Calculated properties

At the DFT (r2SCAN) level, Ac2CsNaO4 (P-6m2, #187) shows a mass density of 6.81 g cm⁻³ and a cohesive energy of 5.22 eV per atom. At the DFT (r2SCAN) level, Br5LaSr (Cc, #9) shows a mass density of 4.63 g cm⁻³, a formation energy ΔEcp relative to the most competing phases of 24 meV atom⁻¹ and a cohesive energy of 4.10 eV per atom.